compound & case & method & remark & log10 of an upper bound on the high-pressure rate constant in s⁻¹ (200 °C) & log10 of an upper bound on the high-pressure rate constant in s⁻¹ (300 °C) & log10 of an upper bound on the high-pressure rate constant in s⁻¹ (400 °C) \\
\hline
the gas-phase reaction As(SiMe3)Cl2 → AsCl2 + SiMe3 & - & a collision-limit estimate on PBE0-D3(BJ) & not checked against measurements & -9.4 & -4.4 & -1.0 \\
gas-phase reaction TaBr4 → TaBr3 + Br & - & a collision-limit estimate on ωB97M(2)//PBE0-D3(BJ) & not checked against measurements; a ground state's spin is unsure & -23.6 & -16.4 & -11.4 \\
gas-phase reaction HfCl3(acac) → HfCl3 + acac & acac: acetylacetonato & a collision-limit estimate on CCSD(T)//PBE0-D3(BJ) & not checked against measurements & -38.9 & -28.6 & -21.4 \\
gas-phase reaction GeMe3(OtBu) → GeMe3 + OtBu & - & a collision-limit estimate on ωB97M-V//PBE0-D3(BJ) & not checked against measurements & -23.3 & -15.9 & -10.6 \\
gas-phase reaction MgCp(NHMe) → MgCp + NHMe & - & a collision-limit estimate on CCSD(T)//PBE0-D3(BJ) & not checked against measurements & -16.7 & -10.7 & -6.4 \\
gas-phase reaction GaF3(py) → GaF3 + pyridine & py: pyridine & a collision-limit estimate on CCSD(T)//PBE0-D3(BJ) & not checked against measurements & -1.1 & 2.2 & 4.5 \\
gas-phase reaction Nb(NtBu)(OMe)3 → Nb(NtBu)(OMe)2 + OMe & - & a collision-limit estimate on CCSD(T)//PBE0-D3(BJ) & not checked against measurements & -28.9 & -20.3 & -14.3 \\
the gas-phase reaction Mn(mmp)2 → Mn(mmp) + mmp & mmp: 1-methoxy-2-methyl-2-propoxo & a collision-limit estimate on ωB97M-V//PBE0-D3(BJ) & not checked against measurements & -26.6 & -18.3 & -12.4 \\
the gas-phase reaction InH2Et → InHEt + H & - & a collision-limit estimate on r2SCAN-D4//PBE0-D3(BJ) & not checked against measurements & -14.9 & -9.4 & -5.5 \\
gas-phase reaction SnCl3(NSi2H6) → SnCl3 + NSi2H6 & NSi2H6: disilylamido & a collision-limit estimate on r2SCAN-D4//PBE0-D3(BJ) & not checked against measurements & -12.4 & -6.8 & -2.9 \\
gas-phase reaction GaF3(thf) → GaF3 + THF & thf: tetrahydrofuran & a collision-limit estimate on ωB97M-V//PBE0-D3(BJ) & not checked against measurements & 2.6 & 5.2 & 7.0 \\
gas-phase reaction Ta(OH)3 → Ta(OH)2 + OH & - & a collision-limit estimate on PBE0-D3(BJ) & not checked against measurements; a ground state's spin is unsure & -38.8 & -29.1 & -22.4 \\
gas-phase reaction InCl(OiPr)2 → InCl(OiPr) + OiPr & - & a collision-limit estimate on r2SCAN-D4//PBE0-D3(BJ) & not checked against measurements & -9.6 & -4.3 & -0.6 \\
gas-phase reaction AlMe2I → AlMeI + Me & - & a collision-limit estimate on ωB97M-V//PBE0-D3(BJ) & not checked against measurements & -20.6 & -13.9 & -9.2 \\
gas-phase reaction CaI2 → CaI + I & - & a collision-limit estimate on CCSD(T)//PBE0-D3(BJ) & not checked against measurements & -22.3 & -15.6 & -10.8 \\
the gas-phase reaction VCl3(SH) → VCl3 + SH & - & a collision-limit estimate on CCSD(T)//PBE0-D3(BJ) & not checked against measurements; the program warned about an electronic state & -9.5 & -4.8 & -1.6 \\